First-principles data

1. amorphous InGaZnO4 generated with a cooling rate of 3 K/ps, O atom (bonded to 2 In and 1 Zn at 1.93 to 2.10 Å), melt-quench model no. 3, without defects: LAK on r²SCAN geometries (remark: such values missed their lab check; a learned potential made the glass) ¹⁷O quadrupolar coupling constant C_Q 3.88 MHz